Calculated properties

Compound & Symmetry & Case & Method & Result \\
\hline
FeCo2Ni9 & P4/mmm, #123 & - & r²SCAN & iron 3d density of states at the Fermi energy per eV per iron atom 0.35; cobalt 3d density of states at the Fermi energy per eV per cobalt atom 0.98; nickel 3d density of states at the Fermi energy per eV per nickel atom 0.74 \\
Sr2CaPaO6 & P21/c, #14 & - & r²SCAN & site-resolved magnetic moment (Pa) 0.07 μB \\
Y2SeS & R3m, #160 & - & r²SCAN & yttrium 4d density of states at the Fermi energy per eV per yttrium atom 0.20; selenium 4p density of states at the Fermi energy per eV per selenium atom 0.015; sulfur 3p density of states at the Fermi energy per eV per sulfur atom 0.014 \\
Fe5(PO4)4 & P-1, #2 & - & HSE06 & computed E_gap 1.64 eV \\
Y3IrGa3Sn2 & P-62m, #189 & 119Sn nuclear gamma resonance (NGR) spectrum & r²SCAN & isomeric shift of Sn referred to CaSnO3 or SnO2 1.82 mm/s; quadrupolar splitting for Sn 1.49 mm/s; Vzz at the Sn nucleus -18.0 ×10²¹ V/m²; Sn quadrupolar asymmetry parameter ηQ 0.00 \\
NaLiReCl6 & P-31c, #163 & - & r²SCAN & n(Re 5d) per atom summed over filled states 4.9; Re 5d-band center vs. VBM (occupied states) -3.01 eV; n(Cl 3p) per atom summed over filled states 5.5; Cl 3p-band center vs. VBM (occupied states) -2.79 eV \\
Ba6Sr3Pt & Cmcm & - & r²SCAN & mean Bader charge on barium atoms 0.50 e; mean Bader charge on strontium atoms -0.26 e; mean Bader charge on platinum atoms -2.16 e \\
PbHF3 & P21/m & - & r²SCAN & n(F 2p) per atom summed over filled states 5.6; F 2p-band center vs. VBM (occupied states) -2.82 eV \\
BaMgSiSe4 & P21/m, #11 & - & r2SCAN+rVV10 & splitting of the top two valence bands 0.69 eV \\
Y2Ag3SnSe6 & C2/m & - & r²SCAN & bulk resistivity times mean free path along the axis where the product is largest 107 ×10⁻¹⁶ Ω m² \\
Pt2RhGa & P4/mmm, #123 & - & r²SCAN & average atomic basin volume of platinum from Bader analysis 16.6 Å³; average atomic basin volume of rhodium from Bader analysis 14.5 Å³; average atomic basin volume of gallium from Bader analysis 10.4 Å³ \\
CaNiPuS3 & Cmcm, #63 & - & r²SCAN & band center ε_3p − EF of occupied S states -3.94 eV \\